DFT results

## tetragonal Sc2Te [P4/nmm]
r2SCAN+rVV10 results
remark: the magnetic order is undecided
magnetic moment: 0.00 μ_B/atom

## orthorhombic NbLiCs2O4 [Cmc21]
DFT (r2SCAN) results
magnetic moment: 0.00 μ_B/atom

## tephroite (dimanganese silicate)
r2SCANh results
magnetic moment: 0.00 μ_B/atom

## monoclinic Sc15Ta16O64As [C2]
DFT (r2SCAN) results
magnetic moment: 0.00 μ_B/atom

## triclinic SnCe4Na4Rb7F24 [P1]
r2SCAN+U results
remark: the magnetic order is undecided
magnetic moment: 0.07 μ_B/atom

## L13 CuPt3
MS2 results
magnetic moment: 0.00 μ_B/atom

## Sr11Cd6Sb12 [C2/m]
DFT (r2SCAN) results
magnetic moment: 0.00 μ_B/atom

## rhombohedral GaBa [R-3m]
vdW-DF-cx results
magnetic moment: 0.00 μ_B/atom

## Ca3MgTe4 [Cmmm]
hybrid DFT (HSE06) results
magnetic moment: 0.00 μ_B/atom

## ScPdGa [Pnma]
DFT (r2SCAN) results
magnetic moment: 0.00 μ_B/atom

## monoclinic V3Zr2Si4 [P21/c]
DFT (r2SCAN) results
magnetic moment: 0.00 μ_B/atom

## trigonal Ga2Co2Ge [P-3m1]
r2SCAN+rVV10 results
magnetic moment: 0.00 μ_B/atom

## tetragonal Sn7AlMg8As16 [I-4]
HSEsol results
magnetic moment: 0.00 μ_B/atom

## monoclinic CsSb2F7 [C2/c]
r2SCAN+rVV10 results
magnetic moment: 0.00 μ_B/atom

## orthorhombic PtCuSbS2 [Cmc21]
HSE06+D3 results
magnetic moment: 0.00 μ_B/atom

## rhombohedral TaScC2 [R-3m]
DFT (r2SCAN) results
magnetic moment: 0.00 μ_B/atom